{"compound": "rutile SnO2", "space_group": "P42/mnm", "system": "F on O's site next to In on Sn's site, charge 0", "method": "r2SCAN", "remark": "such values missed their lab check, which had only other elements", "Sn 3d EB(defective) − EB(pristine) in the initial-state picture for an atom 2.6 Å from the defect centre [eV]": 0.27, "Sn 3d EB(defective) − EB(pristine) in the initial-state picture for an atom 3.0 Å from the defect centre [eV]": 0.35, "Sn 3d EB(defective) − EB(pristine) in the initial-state picture for an atom 4.1 Å from the defect centre [eV]": -0.26}